Simulation summary

Compound & Symmetry & Case & Functional & Electron work function [eV] \\
\hline
CaIrNiP$_2$ & I-4m2, No. 119 & (100) surface plane, slab thickness = 9.9 Å & TM & 3.96 \\
Sc$_2$InN$_3$ & P4/nmm, No. 129 & (100) surface plane, slab thickness = 9.6 Å & LDA & 3.94 \\
ScHf4Rh5 & P4/mmm & (101) surface, 6.3 Å film & HSE06 & 3.89 \\
La$_5$PSe$_4$ & I4/mmm, No. 139 & (110) surface plane, slab thickness = 9.0 Å & r²SCAN & 2.38 \\